{"formula": "the reaction 3 Rh(acac)(CO)2(g) + 8 SiH2I2(g) → Rh3Si4(s) + 4 SiI4(g) + 3 CH3CCH(g) + 3 CH2CO(g) + 6 CO(g) + 13/2 H2(g) + 3 H2O(g)", "case": "acac: acetylacetonate", "xc": "r²SCAN+rVV10//rev-vdW-DF2", "remark": "this method missed its lab check, putting depositions too far uphill", "reaction energy without zero-point or thermal corrections [eV]": 8.61, "Gibbs free energy of reaction at 200 °C and 1 bar partial pressure of each gas [eV]": -1.58, "Gibbs free energy of reaction at 300 °C and 1 bar partial pressure of each gas [eV]": -3.50, "Gibbs free energy of reaction at 400 °C and 1 bar partial pressure of each gas [eV]": -5.41}
{"formula": "otherwise H-covered 4H-SiC(000-1) with bilayer steps", "case": "reaction SiH2Cl* + H* → SiH2* + HCl(g) (elimination from an adsorbed fragment; the group's Cl leaves with the other site's H, and its Si atom bonds to that site) at two neighbouring atoms of a step's edge (Si-SiH2Cl and Si-H), 2.62 nm² cell", "xc": "ωB97M-V//r²SCAN+rVV10", "remark": "not checked against measurements", "activation barrier [eV]": 2.94, "E_a,rev (from adsorbed products) [eV]": 0.64}
{"formula": "YPt₂Sn", "sg": "#194", "case": "cell and coordinates from the r²SCAN meta-GGA", "xc": "LAK + Boltzmann transport with a constant mean free path", "remark": "the same calculation in r2SCAN missed its lab check; so anisotropic that a polycrystal's value can lie far from the mean", "apparent carrier conc. n_Hall at 295 K (from magnitude of avg. R_H) [×10²² cm⁻³]": 1.82, "Hall mobility at 295 K normalized to a 1 nm mean free path [cm²/Vs]": 2.28}
{"formula": "gas-phase conversion of Pt(CH₃)₂(CO)₂ to Pt(CH₃)Cl(CO)₂ via protonolysis by HCl with release of CH₄", "xc": "PW6B95-D3(BJ)//ωB97X-D3(BJ)", "remark": "the same calculation in ωB97M-V missed its lab check on transition metals' reaction enthalpies", "ΔH_r(T = 298 K) [kJ mol⁻¹]": -106.5}
{"formula": "free pair of neutral arsenic and indium atoms", "case": "lowest-energy state found, with respect to the isolated atoms", "xc": "scalar-relativistic r²SCAN", "remark": "not checked against measurements", "interaction energy ΔE_int at 0.7 Å [eV]": 778.3, "interaction energy ΔE_int at 0.8 Å [eV]": 478.7, "interaction energy ΔE_int at 0.9 Å [eV]": 292.4, "interaction energy ΔE_int at 1 Å [eV]": 178.7, "interaction energy ΔE_int at 1.1 Å [eV]": 110.9, "interaction energy ΔE_int at 1.2 Å [eV]": 69.98}
{"formula": "α-cristobalite SiO2(101) with 4.9 single silanols per nm²", "case": "N atom (in C12H34HfN4; bonded to H, 2 C and Hf; donating an H bond to O; N-C 1.48 to 1.49 Å, N-Hf 2.41 Å) of reacted Hf(NEtMe)4 (turned into C12H34HfN4 (with H2 from the slab, on O)), coverage 0.61 per nm²", "xc": "PBEsol ΔSCF on r²SCAN+rVV10 geometries", "remark": "not checked against measurements; other products may be lower", "N 1s BE shift with respect to N attached to 2 C and one Hf in gas-phase tetrakis(ethylmethylamino)hafnium [eV]": 2.77}
{"formula": "rock salt ZrN", "sg": "#225", "case": "interstitial C (Cᵢ), at the global minimum of its migration energy profile", "xc": "DFT (r2SCAN)", "remark": "not checked against measurements", "lowest eigenvalue of the elastic dipole tensor (positive for lattice expansion) [eV]": 11.0, "P_2, elastic dipole tensor eigenvalue with P_1 ≤ P_2 ≤ P_3 (positive for expansion) [eV]": 22.1, "largest principal value of the elastic dipole tensor (positive for lattice expansion) [eV]": 22.1}
{"formula": "free pair of neutral scandium and niobium atoms", "case": "lowest state found, classical two-body scattering using the repulsive portion of V(R), COM collision energy", "xc": "scalar-relativistic r²SCAN", "remark": "not checked against measurements", "MTCS at 100 eV [Å²]": 3.89, "MTCS at 300 eV [Å²]": 2.43, "MTCS at 1000 eV [Å²]": 1.31, "MTCS at 3000 eV [Å²]": 0.643}
{"formula": "Si(100)-(2×1), with one Cl on each dimer atom", "case": "C atom (in C7H6O; bonded to 3 C) of reacted benzaldehyde (inserted into a surface Si-Si bond), coverage 0.85 per nm²", "xc": "r²SCAN ΔSCF on r²SCAN+rVV10 geometries", "remark": "not checked against measurements; other products may be lower", "core-level C 1s binding-energy shift (relative to C bonded to 3 C in gaseous benzaldehyde) [eV]": -1.14, "initial-state part of the C 1s shift (relative to C bonded to 3 C in gaseous benzaldehyde) [eV]": 0.43, "final-state (screening) part of the C 1s shift (relative to C bonded to 3 C in gaseous benzaldehyde) [eV]": -1.57}
{"formula": "W-for-Si substitution at the β-Si₃N₄(0001)/Si-terminated CoSi₂(111) CSL interface", "case": "Γ = 1/0.49 atoms/nm², 4:1 interface supercell, twisted by 0°, Si₃N₄ lattice strained -1.2% and -1.2%", "xc": "DFT (PBEsol)", "remark": "the same calculation in r2SCAN missed its lab check; an idealized interface, with no sites tried inside the Si3N4; the fracture surfaces are metastable", "Rice-Wang change in work of separation per solute atom, solute on the CoSi₂ fracture surface (negative if embrittling) [eV]": -0.31}
{"formula": "gas-phase reaction Co(thd)2 → Co(thd) + thd", "case": "thd: 2,2,6,6-tetramethyl-3,5-heptanedionato", "xc": "PBE0-D3(BJ)", "Co-O bond length to the leaving ligand in the reactant [Å]": 1.926, "total Wiberg-Mayer bond index to the leaving ligand": 0.61, "Bader charge of the leaving ligand in the reactant [e]": -0.70, "electronic dissociation energy with fragments kept at their geometries in the reactant [kJ mol⁻¹]": 526}
{"formula": "reaction InHF₂(g) + e⁻ → InHF⁻(g) + F(g)", "xc": "PBE0-D3(BJ)//ωB97X-D3(BJ)", "remark": "not checked against measurements", "thermodynamic threshold (T = 0 K) [eV]": 2.69}